Compound & Symmetry & System & Method & Result & expt. \\
\hline
orthorhombic Fe5Pt6Ge & Immm & - & r2SCAN meta-GGA & density 14.95 g/cm³; energy above competing phases 36 meV/atom; cohesive energy 5.43 eV/atom; states at Fermi level 0.56 per eV per atom & - \\
triclinic Ni16ZrSi15O48 & P1 & - & r²SCAN+U & density 4.39 g/cm³; energy above competing phases 40 meV/atom & - \\
tetragonal Sc2Ni2In & P4/mbm & - & r2SCAN meta-GGA & density 6.33 g/cm³; energy above competing phases 14 meV/atom; cohesive energy 4.48 eV/atom; states at Fermi level 0.53 per eV per atom & - \\
monoclinic Ba3RuO6 & P2_1/c & - & r2SCAN meta-GGA & density 6.06 g/cm³; energy above competing phases 57 meV/atom; cohesive energy 5.21 eV/atom & - \\
Cu12Nb3SbTe16 & R3m & no spin & HSEsol & density 6.42 g/cm³ & - \\
orthorhombic In3VO7 & Cmcm & - & r²SCAN+U & density 6.40 g/cm³; energy above competing phases 63 meV/atom & - \\
tetragonal Ag6MgS4 & P4_2/nmc & - & r2SCAN meta-GGA & density 5.61 g/cm³; energy above competing phases 47 meV/atom; cohesive energy 3.15 eV/atom & - \\
chalcopyrite TlCuSe2 & - & - & r²SCAN+rVV10 & density 7.00 g/cm³; energy above competing phases 10 meV/atom; cohesive energy 3.25 eV/atom; states at Fermi level 0.02 per eV per atom & density 7.08 g/cm³ (chalcopyrite) \\